| formula | space group | system | theory | remark | result |
|---|---|---|---|---|---|
| alpha-Al2O3 | R-3c | Hf on Al's site, charge +1 | r²SCAN | such values missed their lab check, which had only other elements | Al 2p EB(defective) − EB(pristine) in the initial-state picture for an atom 2.8 Å from the defect centre 0.55 eV; mean initial-state Al 2p binding energy shift of 3 atoms at 2.9 Å from the defect centre, relative to the pristine crystal 0.52 eV; mean initial-state Al 2p binding energy shift of 2 atoms at 3.3 Å from the defect centre, relative to the pristine crystal 0.38 eV |
| w-aluminum nitride | - | C(N)-v(N), in the q = +2 charge state | r²SCAN | such values missed their lab check, which had only other elements | Al 2p EB(defective) − EB(pristine) in the initial-state picture for an atom 1.4 Å from the defect centre 0.86 eV; Al 2p EB(defective) − EB(pristine) in the initial-state picture for an atom 2.1 Å from the defect centre 0.38 eV; mean initial-state Al 2p binding energy shift of 2 atoms at 2.7 Å from the defect centre, relative to the pristine crystal 1.71 eV; mean initial-state Al 2p binding energy shift of 2 atoms at 3.0 Å from the defect centre, relative to the pristine crystal 0.24 eV; Al 2p EB(defective) − EB(pristine) in the initial-state picture for an atom 3.9 Å from the defect centre 1.38 eV; Al 2p EB(defective) − EB(pristine) in the initial-state picture for an atom 4.4 Å from the defect centre 0.55 eV |